First-principles data

Within TPSSh, Rb₂NbMnF₆ (space group Fm3̄m) is found to have a theoretical Eg of 1.63 eV.
Mn₂GaSi (space group P4/mmm) (using the Mn₂AlSi cell parameters) was studied in optPBE-vdW, where its net spin moment equals 0.63 μB per atom.
Nb₃TiCN₂ (space group Immm) was studied in GGA-PBEsol, where its average volume per atom equals 11.7 A^3/atom.
Zr₃Pt₂RuZn₃ (space group P6̄2m) was studied in GGA-PBEsol, where its lowest Γ-point phonon frequency excluding acoustic modes (imaginary reported as negative) equals 82.20 cm^-1.
Within SevenNet-l3i5 (machine-learned potential), Si₄GeSn₃ (space group Cm) (ε = -3% along [100], all other strain components zero) is found to have a lowest Γ-point phonon frequency excluding acoustic modes (imaginary reported as negative) of 70.55 cm^-1.
Cs3WO3F3 (space group R3) was studied in GGA-PBEsol, where its formation energy equals -2.57 eV per atom.
AuAlO₂ (space group Pna2₁) was studied in r²SCAN, where its average volume per atom equals 13.8 A^3/atom.
Within MACE-MPA-0 (machine-learned potential), NiCu2Si (space group I4/mmm) is found to have a single-crystal elastic constant C44 of 71.67 GPa and a Poisson's ratio (Voigt–Reuss–Hill average) of 0.389.